[r2SCAN+rVV10] 2H polytype of WSe₂ (P63/mmc) with tellurium replacing 6.25% of the selenium (2.0×10²¹ dopant atoms per cm³), bulk layered structure, superlattice of neutral dopant atoms, dopant-free r2SCAN+rVV10 cell parameters (remark: not checked against measurements): mean stress-free linear lattice strain = 0.589 %, relative change in lattice parameter c on relaxing the cell = 0.982 %, strain normal to the c axis if the cell were allowed to relax = 0.392 %, linear lattice strain per unit dopant concentration = 2.92 Å^3, calculated shift in band-gap energy when only the dopants' lattice strain is included = 0.043 eV
[r²SCAN] Al-doped α-Ga₂O₃ (R-3c) with 3.12% of the Ga sites substituted (1.3×10²¹ cm⁻³), neutral dopants arranged periodically, cell fixed to the undoped r2SCAN cell (remark: not checked against measurements): mean stress-free linear lattice strain = -0.132 %, relative change in lattice parameter c on relaxing the cell = -0.104 %, strain normal to the c axis if the cell were allowed to relax = -0.147 %, linear lattice strain per unit dopant concentration = -1.02 Å^3, calculated shift in band-gap energy when only the dopants' lattice strain is included = 0.045 eV
[r²SCAN] C-doped BP (F-43m, 6.25% of B sites substituted, 2.7×10²¹ cm⁻³), neutral dopants arranged periodically, cell fixed to the undoped r2SCAN cell (remark: not checked against measurements): mean stress-free linear lattice strain = -0.416 %, linear lattice strain per unit dopant concentration = -1.55 Å^3, calculated shift in band-gap energy when only the dopants' lattice strain is included = -0.017 eV
[r²SCAN] F-43m AlP host with cadmium incorporated at 1.56% of the aluminum lattice positions (3.8×10²⁰ cm⁻³), neutral dopants arranged periodically, cell fixed to the undoped r2SCAN cell (remark: not checked against measurements): mean stress-free linear lattice strain = 0.109 %, linear lattice strain per unit dopant concentration = 2.86 Å^3, calculated shift in band-gap energy when only the dopants' lattice strain is included = 0.006 eV